Computed values

Q: What does HSE06 give for a defect pair of a S atom occupying an O lattice site and the O vacancy in monoclinic HfO₂ (on the O site with 3 Hf neighbours at a mean 2.08 Å and the O site with 3 Hf neighbours at a mean 2.08 Å, net spin 1 μB at charge +3 and 0 μB at charge +2, in a metastable form at charge +2) (remark: it has rearranged away from the named sites; one charge is never the lowest (negative U); such barriers missed their lab check, and real ones can be far lower)?
A: The Eb,n (classical, CC diagram, q = +3 before capture) is 1.76 eV.

Task: estimate the RPBE at r2SCAN's lattice result for a defect pair of an Al atom occupying a Ti lattice site and H in an interstitial position in rutile TiO₂ (charge 0, C1 symmetry, local vibrational mode: the 2nd highest of 2, a bend or wag of H across its bond to O) (remark: the perfect host has unstable modes in r2SCAN).
Answer: ω_harm 1037 cm⁻¹

Q: What does r2SCAN with semicore states give for an O atom (bonded to 2 In and 2 Ga at 1.88 to 2.21 Å) in non-crystalline In-Ga oxide of metal composition In:Ga = 2:1 (defect-free, quenched sample 3) (remark: such values missed their lab check; a learned potential made the glass)?
A: The ¹⁷O NMR quadrupolar coupling parameter C_Q is -2.44 MHz.

Q: What does optB88-vdW on rev-vdW-DF2 geometries give for an ordered monolayer of the silanetriol C6H7F9O3Si (O-H* + R-Si(OH)3 → O-Si(OH)2R* + H2O, R = 1H,1H,2H,2H-perfluorohexyl) on OH-terminated α-Al₂O₃(0001) with a bridging OH density of 15.3 nm⁻² (remark: not checked against measurements; the silanes aren't cross-linked; a small difference, which magnifies errors)?
A: The reaction energy per additional molecule as coverage goes from 2.56 to 3.41 nm⁻² (negative if favourable) is -1.5 eV.

Task: estimate the transition-state theory on rev-vdW-DF2//r2SCAN+rVV10 result for the reaction O-H* + AlMe3 → O-AlMe2* + CH4 (first ligand exchange) on α-quartz SiO₂(0001) terminated by geminal silanols at 9.7 per nm² (1.44 nm² cell) (remark: r2SCAN+rVV10 missed its lab check on barriers).
Answer: base-10 logarithm of the rate constant (s⁻¹) at 300 °C, with the adsorbed state as the initial state 8.7 and base-10 logarithm of the rate constant (s⁻¹) at 400 °C, with the adsorbed state as the initial state 9.2

Q: What does LDA on r2SCAN+rVV10 geometries give for a freestanding ZrO₂ membrane with (001) faces and 6 cation layers, derived from the polar oIII polymorph (Pca2_1) (polar axis c, 1×2 cell, with 2 × (OH⁻ added on the positive face and H⁺ added on the negative face), doped with 2 In for Zr and 1 O vacancy per 53 Å² cell, dopants in the outermost cation layer at the polarization's negative face) (remark: the same calculation in r2SCAN+rVV10 missed its lab check; includes a rearrangement of a face with the dopants in the middle)?
A: The E(In at site) − E(In at mid-film), negative if favorable is -0.525 eV per In.

Task: estimate the r2SCAN with semicore states result for an O atom (bonded to 4 In and 1 Zn at 2.14 to 2.57 Å) in a-InGaZnO (In:Ga:Zn = 5:1:3) (defect-free, quenched sample 6) (remark: such values missed their lab check; a learned potential made the glass).
Answer: ¹⁷O NMR quadrupolar coupling parameter C_Q -2.28 MHz

Q: What does rev-vdW-DF2//r2SCAN+rVV10 give for the etch step (*N)2(*NH)TiF + HF(g) → (*N)2TiF2···*NH2 (HF adding across the Ti-N back bond (to *NH); Ti in place of the reacting Si atom) on β-phase Si₃N₄ (0001) surface functionalized with NH₂ at 6.0 groups/nm² and NH at 6.0 groups/nm² (1.50 nm² cell) (remark: not checked against measurements)?
A: The binding energy of the reactant to the surface (negative if bound) is -0.70 eV and the ΔE_rxn from isolated reactants to product is -0.88 eV.

Q: What does r2SCAN give for the recoil ejection of Zr from the surface of fluorinated monoclinic ZrO₂(001) with 7.5 bridging F per nm² (kick along the outward normal to the Zr atom, which has 4 Zr-O and 2 Zr-F bonds to the surface and lies 1.14 Å below the highest atom, 1.07 nm² cell at 0 K)?
A: The average Zr-O bond length to the surface before the kick is 2.07 Å, the average Zr-F bond length to the surface before the kick is 2.12 Å, the QTAIM charge of the kicked Zr atom prior to the kick is 2.66 e, the mean Bader charge on the bonded F neighbors before the kick is -0.76 e and the mean Bader charge on the bonded O neighbors before the kick is -1.29 e.

Q: What does r2SCAN+rVV10 give for the ligand transfer F* + SiH2Cl2 → Cl* + SiH2FCl, which hands Cl to a top Li atom (originally bonded to 5 F) on LiF(100) slab (1.18 nm² cell)?
A: The zero-point vibrational energy correction to the adsorption energy before reaction is 0.02 eV and the change in zero-point energy from the separated reactants to the separated products is 0.01 eV.

Task: estimate the optB88-vdW//rev-vdW-DF2 result for the reaction Si2H6* → 2 SiH3* on Si-terminated CoSi2(111) precovered with 3.4 (EtCp) per nm² (1.49 nm² cell) (remark: the same calculation in rev-vdW-DF2 missed its lab check on clean surfaces' barriers; the layer has a lower arrangement that the search missed; DFT didn't follow the whole path; the clean surface's cell may differ in width).
Answer: ΔETS relative to the clean surface (gas-phase reference for both) 1.26 eV

Task: estimate the r2SCAN+rVV10 result for Pt/Pt(100), single adatom at a close-packed step (remark: the program warned about an electronic state).
Answer: adatom energy at the step bottom relative to the terrace -0.170 eV

Task: estimate the r2SCAN+rVV10 result for a lone Ir adatom on biaxially stretched single-layer WS₂ (3% tensile strain).
Answer: shortest distance to an S atom at the transition state of the lowest-barrier hop 2.08 Å, height above the topmost atom of the clean surface at the saddle point of the lowest-barrier hop 1.75 Å, Bader charge in the transition state (TS) of the easiest hop 0.03 e and unsigned Hirshfeld spin moment of the adatom in the transition state for the easiest hop 0.93 Bohr magnetons

Q: What does optB88-vdW//rev-vdW-DF2 give for the reaction MoH2Cp2* → MoH2(cyclo[CCHCHCHCH])(Cp)* + H* on Mo(110) precovered with 4.6 NH per nm² (1.75 nm² cell) (remark: the same calculation in rev-vdW-DF2 missed its lab check on clean surfaces' barriers; the barrier may be too high, as the path starts above the reactants' lowest state)?
A: The Ea,app (from the gas-phase reactant) is -2.50 eV.

Q: What does PBEsol on HSE06 geometries give for Zn in an interstitial position in Ge (at the measured lattice, charge +1, spin 1/2, about Td symmetry, nucleus: Ge with 4 Ge at 2.45 Å, 7.36 Å from the atom with the most spin, mean of 4 alike) (remark: probably depends on the cell's size)?
A: The spin-up minus spin-down electron count in the atom's Voronoi cell is 0.002 electrons.

Q: What does HSE06 give for Pd on Ga's site in zinc-blende GaAs (F-43m) (charge -1, spin 1, about C3v symmetry, nucleus: Ga with 4 As at 2.42 to 2.46 Å, 4.09 Å from the atom with the most spin, mean of 3 alike) (remark: the ground state is unsure; sensitive to the k-mesh; rough, as it's sensitive to the k-mesh; the isotropic part lacks core polarization)?
A: The gallium-69 contact hyperfine constant is -14.8 MHz and the axial hyperfine coupling constant b of ⁶⁹Ga (with A∥ = a + 2b) is -0.20 MHz.

Task: estimate the r2SCAN+rVV10 result for the ligand transfer F* + GeCl4 → Cl* + GeFCl3, which hands Cl to a top Sc atom (originally bonded to 5 F) on five-coordinate site of ScF₃(100) (1.62 nm² cell) (remark: this method missed its lab check on barriers).
Answer: intrinsic activation energy (relative to the adsorbed reactant) 0.55 eV, energy of the transition state relative to the isolated reactants -0.30 eV, reverse barrier height referenced to the adsorbed products 0.22 eV and overall barrier including desorption (largest rise from any state to a later one) 0.96 eV

Task: estimate the r2SCAN result for interstitial K in InAl3As4 (P-43m) (an ordered alloy).
Answer: Bader charge on K for defect charge state q = +1 0.60 e

Q: What does TASK on r2SCAN geometries give for MgZnO₂:Ce (space group Pmc2₁) with Ce substituting 6.25% of Mg, [Ce_Mg] = 1.3×10²¹ cm⁻³ (ordered alloy, periodic array of neutral dopants, at the undoped r2SCAN lattice, no spin-orbit coupling) (remark: the same calculation in HSE06 missed its lab check; the mass is rough, as the band is strongly mixed)?
A: The optical effective mass of the conduction electrons is 0.601 m_e and the unscreened plasma energy ħω_p is 1.74 eV.

Task: estimate the rev-vdW-DF2 result for an ordered monolayer of the phosphonic acid C12H27O3P (R-PO(OH)2 → RPO3H* + ½ H2, R = dodecyl) on clean ruthenium (0001) surface (3.17 molecules per nm², 1 per cell).
Answer: N_gauche in the tails 0 per cell, mean number of surface anchoring bonds 3 per molecule and average O–Ru bond length (molecule–surface) 2.29 Å

Q: What does rev-vdW-DF2//r2SCAN+rVV10 give for the reaction 1/2 O2(g) → O(surface) on O-adsorbed Au(111) (θ = 1.1 O/nm², initially adsorbate-free surface) (0.87 nm² cell) (remark: r2SCAN+rVV10 missed its lab check)?
A: The average ΔE of reaction over the coverage range from zero to the present coverage is -0.13 eV.

Q: What does PBEsol give for Ir_3/H:Si(100)-(2×1), each dimer atom singly H-capped (lowest form found, including any reaction with the surface) (remark: the same calculation in r2SCAN+rVV10 missed its lab check; may include a change of the surface itself; an atom lies within the surface; it reacts with the surface, and a lower structure may well be missing)?
A: The E_form per atom (vs. bulk metal) is 0.75 eV and the per-atom atomization energy of the supported cluster, to free atoms and the bare surface is 7.62 eV.

Task: estimate the RPBE ΔSCF on r2SCAN+rVV10 geometries result for a surface Co atom (bonded to 9 Co, and to W of the adsorbate; 0.1 Å below the adsorbate-free surface's top heavy atom) beside intact adsorbed WCl5 on bare Co(0001) (coverage 1.19 per nm²) (remark: its lab check passed, but had no case like this; about the mean of a spin-split line).
Answer: ΔEB(Co 2p3/2) relative to the substrate line 0.01 eV

Q: What does binary-encounter-Bethe (BEB) theory on G0W0 levels//ωB97X-D3(BJ) give for gaseous SiMe3(NH2) (name: aminotrimethylsilane) (remark: not checked against measurements)?
A: The total EI cross section (70 eV) is 16.0 Å², the total EI cross section (100 eV) is 15.4 Å², the total EI cross section (200 eV) is 12.0 Å², the total EI cross section (500 eV) is 6.89 Å² and the total EI cross section (1000 eV) is 4.14 Å².